crystal  space group  case  functional  remark  result
beta-gallium sesquioxide  C2/m  nearest-neighbor V_O–Sn_Ga pair, Ga site with 4 O neighbours at a mean 1.84 Å and O site with 3 Ga neighbours at a mean 1.91 Å, magnetic moment 1 μ_B at q = +2 and 0 μ_B at q = +1, metastable configuration at q = +2  r2SCAN  one charge is never the lowest (negative U); the pair isn't bound at some charges; such values missed their lab check  full width at half maximum of the emission band at 0 K for electron capture at charge +2 0.47 eV
a-InGaO (In:Ga = 3:1)  -  Ga atom (bonded to 4 O at 1.82 to 1.89 Å) (the lower in coupling of 2 such), sample 6, generated by quenching, no defect introduced  HSE06 on r²SCAN geometries  such values missed their lab check; a learned potential made the glass  ⁷¹Ga quadrupolar coupling constant C_Q 13.6 MHz
F/Si(100) at a coverage of 8.5 atoms/nm² (starting from the clean p(2×2) buckled-dimer surface)  -  one impact of a neutral 25 eV Ar atom, at normal incidence onto a 0 K slab, aimed 0.1 Å from the highest Si, flight line 0.78 Å from F (1.4 Å above the top) and 0.10 Å from Si (at the top), depth below the top host atom, heights above it negative  r²SCAN molecular dynamics  one trajectory, not a mean  distance between the projectile and the closest atom at time 93.5 fs 2.95 Å; distance between the projectile and the closest atom at time 178.2 fs 2.89 Å; distance between the projectile and the closest atom at time 262.2 fs 2.73 Å; distance between the projectile and the closest atom at time 387.8 fs 3.07 Å; distance between the projectile and the closest atom at time 471.2 fs 3.49 Å
normal-density amorphous SiO2 generated by bond switching  -  reaction Si-O + H2 → Si-H + H-O of one molecule with one Si-O bond, at a typical Si–O–Si linkage of 127°, breaking bond 1.62 Å, target Si bonded to 4 O, leaving O to 2 Si  r²SCAN on r²SCAN+rVV10 geometries  not checked against measurements; the glass is a bond-switching model  E(pre-reaction complex) − E(empty glass) − E(free molecule) 0.08 eV
decomposition of *CH3OH to *CH3 and *OH on N(CH3)2-modified Mo(110) (N(CH3)2 coverage 4.5 nm⁻²)  -  periodic surface cell of 1.12 square nanometres  optB88-vdW//rev-vdW-DF2  the same calculation in rev-vdW-DF2 missed its lab check on clean surfaces' barriers; the layer rearranges into a higher form than its reference, and a lower one may exist; only an estimate, as no saddle converged  Ea from the adsorbed reactant 0.80 eV; reverse activation energy relative to the separately adsorbed products 2.36 eV; ETS − E(gas-phase reactant) 0.43 eV
AlH2(iPr-amd) adsorbed on Al/Cu-terminated θ-CuAl2(101)  -  iPr-amd: N,N'-diisopropylacetamidinate  rev-vdW-DF2  -  ΔZPE of adsorption -0.01 eV; total net Bader charge summed over the adsorbate atoms -0.18 e; change in work function due to adsorption of one adsorbate per 1.88 nm² -0.93 eV; harmonic ν_max of the adsorbate 3059 cm⁻¹
polar o-phase (Pca21) Hf0.5Zr0.5O2 (010) film with 6 layers of metal ions and vacuum on both sides  -  polar axis: c, ordering: alternate Hf and Zr planes, adsorbate loading per face: 4 H2O per 27 Å²  LDA on r²SCAN+rVV10 geometries  the same calculation in r2SCAN+rVV10 missed its lab check; the bare film is only metastable  E_ads per H2O on the clean slab (negative if exothermic) -1.595 eV
Si-O bond cleavage in Si(OSiH3)3-OH by H2O(aq) aided by NH4⁺, with Si(OSiH3)3-OH as a model cluster for SiO2  -  associative pathway, 3 additional explicit waters, etchant concentration 1 mol/L  ωB97M-V/SMD//B3LYP-D4  this method missed its lab check; the change with temperature is unreliable  ΔG‡ at 80 °C (maximum rise in G from the reactants or any prior minimum) 105.3 kJ/mol; base-10 logarithm of the per-bond Eyring rate in s⁻¹ at 80 °C and an etchant concentration of 1 mol L⁻¹ -2.7